Simulation summary

r2SCAN+rVV10//rev-vdW-DF2 gives *CH₃CHC(O)CHCCHCHCH → *CH₃CHC(O)CHCCHCHC + *H over Ru(0001) (remark: the same calculation in rev-vdW-DF2 missed its lab check) an E_TS − E_IS, with the adsorbed reactant as initial state of 0.28 eV.

r2SCAN+rVV10//rev-vdW-DF2 gives *CH₂CH₂I → *C₂H₄ + *I over Ir(111) (remark: the same calculation in rev-vdW-DF2 missed its lab check) an E_TS − E_IS, with the adsorbed reactant as initial state of 0.04 eV.

RPBE//rev-vdW-DF2 predicts that the reaction Al(N(CH3)2)2(CH3)* → Al(N(CH3)2)2* + CH3* on Al-terminated Al3Ta(110) has an E_TS − E_IS, with the adsorbed reactant as initial state of 1.02 eV and an apparent activation energy relative to the gas-phase reactant of -0.30 eV.

r2SCAN+rVV10//rev-vdW-DF2 predicts that H loss from cyclo[CH₂CH₂CH₂CH₂CHCH]* to the surface, giving cyclo[CH₂CH₂CH₂CHCHCH]* + H*, on Mo(110) (remark: the same calculation in rev-vdW-DF2 missed its lab check) has an E_TS − E_IS, with the adsorbed reactant as initial state of 0.24 eV and an apparent activation energy relative to the gas-phase reactant of -1.77 eV.

RPBE//rev-vdW-DF2 gives the reaction CH3C* → CH2C* + H* on Mo/Si-terminated tetragonal MoSi2(110) an E_TS − E_IS, with the adsorbed reactant as initial state of 0.82 eV.

rev-vdW-DF2 gives CHNH* → CNH* + H* on the Si-terminated TaSi₂(10-12) surface (remark: this method missed its lab check; the surface itself rearranges) an E_TS − E_IS, with the adsorbed reactant as initial state of 1.14 eV.

optB88-vdW//rev-vdW-DF2 predicts that decomposition of adsorbed CHCCHCHC to adsorbed CCHCHC and adsorbed CH on the Co(0001) surface (remark: the same calculation in rev-vdW-DF2 missed its lab check) has an E_TS − E_IS, with the adsorbed reactant as initial state of 1.18 eV.

rev-vdW-DF2 predicts that *NH₂ → *NH + *H over Rh(211) (remark: this method missed its lab check) has an E_TS − E_IS, with the adsorbed reactant as initial state of 1.26 eV.

RPBE//rev-vdW-DF2 predicts that CH₂NH₂* dissociation to CH₂* + NH₂* on RuAl(100)-Al (remark: a stray imaginary mode, so a lower structure may lie near) has an E_TS − E_IS, with the adsorbed reactant as initial state of 1.34 eV.

rev-vdW-DF2 predicts that *CH₃CH₂CH₂CH₃ → *CH₃CH₂CH₂CH₂ + *H on the N/Ti-terminated TiN(100) facet (remark: this method missed its lab check) has an E_TS − E_IS, with the adsorbed reactant as initial state of 1.49 eV and an apparent activation energy relative to the gas-phase reactant of 1.07 eV.

optB88-vdW//rev-vdW-DF2 gives the reaction SiI2OCH(CH3)2* → SiIOCH(CH3)2* + I* on Si-terminated C54-TiSi2(111) (remark: the same calculation in rev-vdW-DF2 missed its lab check) an E_TS − E_IS, with the adsorbed reactant as initial state of 0.14 eV.

r2SCAN+rVV10//rev-vdW-DF2 predicts that bond cleavage in MoNBr₃* yielding MoNBr₂* and Br* on the Mo/N-terminated (001) facet of β-phase Mo₂N (remark: the same calculation in rev-vdW-DF2 missed its lab check; the barrier may be far too high, as the path may not begin at the reactant's lowest pose) has an E_TS − E_IS, with the adsorbed reactant as initial state of 0.38 eV.

RPBE//rev-vdW-DF2 gives *RhH(PF₃)₃ → *Rh(PF₃)₃ + *H on the Al/Rh-terminated RhAl(110) facet an E_TS − E_IS, with the adsorbed reactant as initial state of 0.10 eV.

optB88-vdW//rev-vdW-DF2 gives cyclo[CH(SiI₃)CHCHCHCH]* + * → cyclo[CH(SiI₂)CHCHCHCH]* + I* on CoSi(100) (Co/Si-terminated) (remark: the same calculation in rev-vdW-DF2 missed its lab check; the barrier may be too low, as DFT didn't follow the whole path) an E_TS − E_IS, with the adsorbed reactant as initial state of 0.14 eV and an apparent activation energy relative to the gas-phase reactant of -2.15 eV.

optB88-vdW//rev-vdW-DF2 gives the reaction Ni(EtCp)* → Ni(cyclo[C(CHCH3)CHCHCHCH])* + H* on Ni(111) (remark: the same calculation in rev-vdW-DF2 missed its lab check) an E_TS − E_IS, with the adsorbed reactant as initial state of 0.84 eV.

rev-vdW-DF2 predicts that Al(CH₃CH(CH₃)O)(C₂H₅)* → Al(C₂H₅)* + CH₃CH(CH₃)O* on the Al-terminated γ-TiAl(110) surface (remark: this method missed its lab check) has an E_TS − E_IS, with the adsorbed reactant as initial state of 0.52 eV.

optB88-vdW//rev-vdW-DF2 gives *N(CH₃)₃ → *CH₃N(CH₂)CH₃ + *H over Cu(111) (remark: the same calculation in rev-vdW-DF2 missed its lab check) an E_TS − E_IS, with the adsorbed reactant as initial state of 1.19 eV and an apparent activation energy relative to the gas-phase reactant of 0.27 eV.

RPBE//rev-vdW-DF2 predicts that *CH₂NH → *CH₂N + *H over W(110) has an E_TS − E_IS, with the adsorbed reactant as initial state of 1.00 eV and an apparent activation energy relative to the gas-phase reactant of -0.95 eV.

RPBE//rev-vdW-DF2 gives the reaction Ru(chd)* → Ru(cyclo[CH2CHCHCHCHCH])* + H* on Ru/Si-terminated CsCl-type RuSi(110) (chd: 1,3-cyclohexadiene) (remark: the barrier may be too low, as DFT didn't follow the whole path) an E_TS − E_IS, with the adsorbed reactant as initial state of 0.48 eV.

rev-vdW-DF2 predicts that *CH₃N(CH₂)CH₂ → *CH₃N(CH)CH₂ + *H on the Al/Ir-terminated IrAl(110) facet (remark: this method missed its lab check) has an E_TS − E_IS, with the adsorbed reactant as initial state of 0.96 eV.

RPBE//rev-vdW-DF2 gives the reaction CH2N* → HCN* + H* on Al-terminated Al3Ti(110) an E_TS − E_IS, with the adsorbed reactant as initial state of 1.36 eV.

RPBE//rev-vdW-DF2 predicts that the reaction CH3CCH* → CH3CC* + H* on Si-terminated NbSi2(10-12) has an E_TS − E_IS, with the adsorbed reactant as initial state of 1.37 eV and an apparent activation energy relative to the gas-phase reactant of -0.39 eV.

rev-vdW-DF2 predicts that *H₂O → *OH + *H over Pt(111) (remark: this method missed its lab check) has an E_TS − E_IS, with the adsorbed reactant as initial state of 0.89 eV and an apparent activation energy relative to the gas-phase reactant of 0.49 eV.

RPBE//rev-vdW-DF2 gives the reaction Al(CH3CH(CH2)CH3)F* → Al(CH3CH(CH2)CH3)* + F* on Al/Ni-terminated NiAl(110) (remark: the top lies below the separated reactants or products) an E_TS − E_IS, with the adsorbed reactant as initial state of 0.61 eV.